tetragonal MnO in I-4m2
functional: HSE06
net spin moment: 0.0 Bohr magnetons per atom

MoS2-type N2Re
functional: r2SCAN
net spin moment: 0.0 Bohr magnetons per atom